Computed values

With r2SCAN, we obtain for YGa2Sn2 [Cmcm] a ΔE_f of -0.3 eV atom⁻¹.
With r2SCAN+U, we obtain for Cs2SrCoF6 [Fm-3m] a ΔE_f of -3.2 eV atom⁻¹.
Calculations on LaWBO6 [P21] with r2SCAN yield a ΔE_f of -2.9 eV atom⁻¹.
With r2SCAN, we obtain for BaFeRhP2 [I-4m2] a ΔE_f of -0.9 eV atom⁻¹.